At the rev-vdW-DF2 on r²SCAN+rVV10 geometries level, the reaction Si-H + HBr → Si-Br + H2 of one molecule with one Si-H bond in a-SiCN:H with 39 at.% H (modeled as Si36N22C28H54) (3-bond average, typical sites) (remark: the same calculation in r2SCAN+rVV10 missed its lab check on reaction energies; the glass is a bond-switching model) shows a final-state energy relative to the free reactant molecule and pristine glass (by-product in the gas phase, negative if exoergic) of -0.78 eV.

At the ωB97X-D3(BJ) level, gaseous InMe(NEt2)⁻ (singlet, anion of: (diethylamido)(methyl)indium) shows a net Hirshfeld charge on the In atom of -0.08 e, a Hirshfeld partial charge on the methyl (Me) ligand of -0.40 e and a net charge on the diethylamido moiety from Hirshfeld population analysis of -0.52 e.

At the a mean-field microkinetic model on r²SCAN+rVV10//rev-vdW-DF2 (worse than guessing on published processes) level, thermal ALD of IrSi on its own Si-terminated (011) face (lattice constants c > a > b) with the Ir[MeC(NMe)2](CO)2 half-cycle followed by the SiH3N(CH3)2 half-cycle (doses: 10 Pa for 2 s then 100 Pa for 10 s, with 5 s purges, Me-amd: N,N'-dimethylacetamidinate) (remark: this model missed its lab check; growth from the precursor alone may be false; the precursor already loosens a ligand as it lands; the model has no sink for the precursor's carbon, so any that stays limits growth; unlimited, CVD-like growth from an endless supply of gas, off the film's composition, with solid SiC favoured) shows a net Ir loading per cycle at T = 300 °C of 1.2 atoms/nm² and a net Si loading per cycle at T = 300 °C of 2.0 atoms/nm².

At the LDA on r²SCAN+rVV10 geometries level, a free-standing ZrO2 slab (parent phase: monoclinic P21/c, orientation: (-111), cation layers: 3) (H2O uptake: 4 per 44 Å² per face) (remark: not checked against measurements) shows a ΔE vs. bulk m-phase (P21/c) and free H2O at 0 K of -368.2 meV per cation.

According to RPBE//rev-vdW-DF2, the reaction Al(N(CH3)2)2(iPr-amd)* → Al(N(CH3)2)2* + iPr-amd* on Al/Co-terminated CoAl(110) (iPr-amd: N,N'-diisopropylacetamidinate) (remark: this method puts whole depositions too far uphill) has a ΔE of reaction with adsorbates at infinite separation of 0.08 eV.

At the PBEsol + dilute-defect thermodynamics level, Pd2Si (P-62m, #189) (Si excess of 0.2 at.%) (remark: the same calculation in r2SCAN missed its lab check on diffusion in compounds; a lower path may exist; the crystal distorts easily, so it may depend on the cell) shows an apparent c-axis diffusion activation energy at 300 °C, Si antisite–vacancy complex mechanism, formation plus migration of 2.76 eV.

According to ωB97M-V//ωB97X-D3(BJ), gaseous GaH3(NMe3) (name: trihydrido(trimethylamine)gallium) has a H 1s weight in the hole orbital created by vertical ionization of 66 %, a Ga 4p weight in the hole orbital created by vertical ionization of 28 % and a root-mean-square (RMS) radius of the orbital from which the electron is removed in vertical ionization of 1.8 Å.

According to r²SCAN+rVV10, one H2O molecule in amorphous SiO2 with one OH group per six Si atoms (Si36O75H6 model) (static, min.-energy site, 1 cell, d(center–nearest atom) = 2.56 Å in pristine glass, min. contact d(O···H) = 1.72 Å) (remark: the glass is a bond-switching model) has a maximum guest harmonic frequency in the frozen-host approximation of 3710 1/cm, a 2nd largest harmonic wavenumber of the guest species with the host immobilized of 3640 1/cm, a harmonic vibrational frequency of the guest's 3rd highest mode with the glass atoms frozen of 1620 1/cm, a 4th highest harmonic eigenfrequency of the guest with the glass immobilised of 620 1/cm, a 5th highest harmonic eigenfrequency of the guest with the glass immobilised of 580 1/cm and a 6th highest harmonic eigenfrequency of the guest with the glass immobilised of 380 1/cm.

At the ωB97M-V//ωB97X-D3(BJ) level, the gas-phase reaction MoO2Br2 + Si(OOH)(OSiH3)3 → MoO2(OOSi(OSiH3)3)Br + HBr (second reactant: a molecular model of a hydroperoxide; surface modeled: silica) (remark: not checked against measurements; the new group bends back onto the metal, which a surface may not allow) shows a Δ_rH(298 K) of -7.2 kJ/mol, a ΔG_rxn (100 °C, 1 bar) of 17.6 kJ/mol, a ΔG_rxn (200 °C, 1 bar) of 24.1 kJ/mol, a ΔG_rxn (300 °C, 1 bar) of 30.3 kJ/mol and a ΔG_rxn (400 °C, 1 bar) of 36.4 kJ/mol.

According to r²SCAN+rVV10, P21/c ZrO2 with 3.12% of the cations replaced by In and 3.12% by Ta (zero pressure, one Zr30InTaO64 SQS) has a β angle of 99.1 degrees and a volume/cation of 34.95 Å^3.

According to DFT (r2SCAN), the face-centred cubic Ir(111) contact with a 2-atomic-layer rocksalt-structure TiN(001) interlayer (bottom-to-top order, 16:11:16 commensurate interface supercell (surface cells per layer), max. strain 2.4%, layer-to-layer twist of close-packed rows 4°, then 4°, top electrode twinned with respect to the bottom one) (remark: an idealized interface) has an interfacial interlayer distance at the lower Ir/TiN interface of 2.38 Å, a shortest Ir-N contact at the bottom TiN-on-Ir interface of 2.20 Å and a shortest Ir-Ti contact at the bottom TiN-on-Ir interface of 2.51 Å.

At the optB88-vdW//rev-vdW-DF2 level, CNH* → CN* + H* on Al/Rh-terminated RhAl(110) (remark: not checked against measurements) shows a ΔE of reaction with adsorbates at infinite separation of -0.10 eV.

According to DD-r²SCAN, interstitial O (O_{i}) in cassiterite (SnO2) (lowest formation energy configuration for each q) (remark: not checked against measurements) has an ε(+/0) − E_v of 1.39 eV, a dε(+1/0)/dP, referenced to the VBM of -15 meV/GPa and a ∂(E_CBM − ε(+1/0))/∂P of 69 meV/GPa.

At the PBE0-D3(BJ) level, the gas-phase reaction W(NEtMe)6 → W(NEtMe)5 + NEtMe (remark: not checked against measurements) shows a BDE at 298 K of 189.0 kJ/mol and a molar reaction entropy Δ_rS_m at 298 K and 1 bar of 255 J/(mol K).

According to a collision-limit estimate on CCSD(T)//PBE0-D3(BJ), the gas-phase reaction HfCl3(OH) → HfCl3 + OH (remark: not checked against measurements) has an upper limit of log10 k∞ (k∞ in s⁻¹) at 200 °C of -44.6, an upper limit of log10 k∞ (k∞ in s⁻¹) at 300 °C of -33.9 and an upper limit of log10 k∞ (k∞ in s⁻¹) at 400 °C of -26.4.

According to ωB97X-D3(BJ), gaseous CBr2I (name: dibromoiodomethyl radical) has a C(center)–Br(ligand) distance of 1.852 Å, a C–I interatomic distance of 2.042 Å, a bond angle ∠(Br–C–Br) of 118 degrees and a Br–C–I angle of 119 degrees.

At the ωB97M-V/SMD//B3LYP-D4 with no outer waters level, MoCl(OH)3(H2O)2⁻ (aq) (spin-3/2 octahedral complex) (remark: a structure keeps a stray imaginary mode) shows a molybdenum–chlorine Wiberg bond order (WBO) of 0.43, a lowest Mo–OH WBI of 0.54, a largest Wiberg index between molybdenum and any coordinated OH⁻ of 0.59 and a Mo–OH2 Wiberg bond index of 0.24.

At the PBEsol + Boltzmann transport with a constant mean free path level, anti-CdI2-type Ti2O (r2SCAN-optimized geometry) (remark: the same calculation in r2SCAN missed its lab check; a component's sign depends on the scattering that is assumed) shows an ordinary low-field Hall coefficient R_H for B ∥ a at 295 K (negative for electrons) of -4.06 ×10⁻¹⁰ m³/C, a normal Hall coefficient at 295 K in a weak magnetic field parallel to c (negative for n-type conduction) of -0.009 ×10⁻¹⁰ m³/C and an orientationally averaged weak-field ordinary Hall coefficient at 295 K of -2.71 ×10⁻¹⁰ m³/C.

At the DFT (r2SCAN) level, Mo substituting for Si at the coincidence interface of tetragonal MoSi2(110) with Ta-terminated WC-type TaN(0001) (substituting on the most compressed Si site, one antisite atom per 0.71 nm², matched at 4:9 surface cells, rotated by 0.1°, TaN strained by 2.8% and 2.5%) (remark: not checked against measurements; an idealized interface, with no sites tried inside the TaN) shows a segregation energy relative to a substitutional site in bulk MoSi2 (negative = favorable segregation) of -0.17 eV.

According to ωB97M-V//ωB97X-D3(BJ), electron-impact ion-pair formation from gas-phase CH3CCl3 giving rearranged CCl3CH2⁺ and H⁻ (parent molecule: 1,1,1-trichloroethane) (remark: not checked against measurements) has a thermochemical threshold E_th(0 K) of 11.17 eV.

At the RPBE + transition-state theory with r²SCAN vibrations level, the Co adatom on Si-terminated fluorite CoSi2(311) (unreconstructed, termination with the lowest surface energy) (remark: the same calculation in r2SCAN missed its lab check on pure metals' adatoms; its lowest form is Si vacancy plus Si adatom plus Co adatom; the vibrations may not be converged with the k-points; a lower path may exist; the vibrations' electronic state is unsure; this ideal face wouldn't be stable in equilibrium) shows a log10 of the single-defect diffusivity transverse to [0-11] in cm² s⁻¹ at 300 °C of -19.5, a lg(δD) for surface mass transport, δD in cm³/s, T = 100 °C, across [0-11], stoichiometric crystal of -42.9, a lg(δD) for surface mass transport, δD in cm³/s, T = 300 °C, across [0-11], stoichiometric crystal of -31.4 and a lg(δD) for surface mass transport, δD in cm³/s, T = 400 °C, across [0-11], stoichiometric crystal of -28.2.

According to HSE06 on r²SCAN geometries, an O atom (bonded to 2 In and 2 Zn at 1.92 to 2.18 Å) in amorphous In-Ga-Zn oxide (In:Ga:Zn = 3:1:1) (defect-free, quenched sample 4) (remark: such values missed their lab check; a learned potential made the glass) has a C_Q (e²qQ/h) of ¹⁷O of 2.73 MHz.

At the hybrid DFT (HSE06) level, a defect pair of O-site F and Si-site B (FO–BSi) in alpha-quartz SiO2 (charge -1, spin 1/2, about C1 symmetry, nucleus: O with 2 Si at 1.60 to 1.65 Å, 1.65 Å from the atom with the most spin, the higher in isotropic coupling's size of 2 such) (remark: this charge is never the stable one) shows a ¹⁷O principal hyperfine coupling constant (smallest in magnitude) of -55.5 MHz, an intermediate-magnitude principal value of the ¹⁷O hyperfine tensor of -55.7 MHz, a ¹⁷O principal hyperfine coupling constant (largest in magnitude) of -72.0 MHz and a core correction A_1c to the ¹⁷O Fermi-contact hyperfine coupling of 3.07 MHz.

According to DFT (LDA), ZnO with dual cation substitution by Li (4.17%) and Ga (4.17%) in the layered-hexagonal (h-BN-type) phase, layers held planar (zero pressure, one Zn44Li2Ga2O48 SQS) (remark: not checked against measurements) has an a-axis length of 3.365 Å and a c lattice parameter of 4.408 Å.

According to r²SCAN+rVV10, Al0.67Sc0.33N (wurtzite), La content 8.33% of cation sites ((0001) film, in-plane biaxial strain +1%, a single quasi-random Al28Sc16La4N48 configuration) has an effective coordination number of nitrogen of 3.6 and a mean N bond length of 1.979 Å.

According to HSE06 (partly with r²SCAN force constants) + T-matrix and Boltzmann transport, S on O's site in bixbyite In2O3 (Ia-3) (neutral, 1e20 defects/cm³) (remark: the same calculation in r2SCAN missed its lab check) has a k_L (T = 300 K, boundary scattering length 20 nm) of 3.50 W/mK, a k_L (T = 300 K, boundary scattering length 100 nm) of 5.63 W/mK and a k_L (T = 300 K, boundary scattering length 1000 nm) of 9.30 W/mK.

According to harmonic transition-state theory on RPBE//rev-vdW-DF2, SiIOC(CH3)(CHC(CH3)(O))(ads) → acac(ads) + SiI(ads) on NiSi(111) (Ni/Si-terminated) (acac: acetylacetonate) (remark: the barrier may be too low, as DFT didn't follow the whole path) has a log10 k_f(200 °C) in s⁻¹ of 10.3, a log10 k_f(300 °C) in s⁻¹ of 11.0, a log10 k_f(400 °C) in s⁻¹ of 11.5 and a log10 of the backward rate constant in site⁻¹ s⁻¹ at 300 °C and unit coverages of 3.1.

At the DD-PBE0 level, an interstitial O2 molecule in amorphous InGaZnO4 (cooled at 3 K/ps) (at a site beside a void where it rests at charge 0 as a triplet O2 molecule, with O bonded to Zn at 2.25 Å, and O bonded to In at 2.52 Å) (remark: a learned potential made the glass; not checked against measurements, and a related check on crystals missed; one site in one model) shows an effective electron–electron correlation energy U of 0.53 eV.

According to rev-vdW-DF2, the Hf(NH)Cl3 adsorbate on the Hf/N-terminated HfN(100) facet has a nitrogen–hydrogen bond length in the adsorbate of 1.02 Å.

According to r²SCAN+rVV10, the band of the antisymmetric C-H stretch of CH3 bonded to N (the higher in wavenumber of 2 such; 2 modes per cell) at the reacting site after the step O-H* + SiMe2(NMe2)2 → O-SiMe2(NMe2)* + HNMe2 on hydroxylated m-HfO2(-111) surface (OH coverage: 2.3 nm⁻² terminal, 2.3 nm⁻² bridging) (1.3 nm² supercell) (remark: the product may have lower forms) has an average length of the stretching bonds of 1.090 Å and a Cartesian interatomic force constant along the bond of 30.6 eV/Å².

At the r²SCAN-D4//ωB97X-D3(BJ) level, the oxidative addition Pt(CH3)2(g) + Si2H6(g) → Pt(SiH3)2(CH3)2(g) (remark: the same calculation in ωB97M-V missed its lab check on transition metals' reaction enthalpies; a species has a lower, rearranged form) shows a Δ_rH(298 K) of -161.2 kJ/mol.

According to r²SCAN-D4/SMD//B3LYP-D4, the aqueous cleavage of the Ga-O bond of Ga(OH)2(H2O)-OSn(OH)3 (a cluster model of an oxide of In, Ga, Zn or Sn, such as IGZO or ITO) by oxalic acid (3 further explicit waters, etchant at 1 mol/L, a path on which the metal first binds the new group) (remark: this method missed its lab check; includes the metal's uptake of water; the metal may hold too few waters; forms with a further bridge, which can be much lower, were left out) has a free energy of the pre-reaction complex with respect to the isolated reactants at 25 °C of -83.7 kJ/mol, a first transition-state free energy referenced to the reactants at infinite separation (gallium–oxygen bond formation, 25 °C) of -77.2 kJ/mol, a Gibbs energy change at 25 °C from the separated reactants to the first intermediate (bond uncleaved, metal bearing a new group other than water) of -93.5 kJ/mol, a ΔG(separated reactants → transition state 2) for forming the Ga–O bond at 25 °C of -77.5 kJ/mol, a free energy of intermediate 2, with the bond unbroken and a new non-aqua ligand on the metal centre, relative to the isolated reactants at 25 °C of -141.2 kJ/mol and a G_rel of the 3rd TS (Ga-O bond-breaking step, T = 25 °C, zero at isolated reactants) of -76.8 kJ/mol.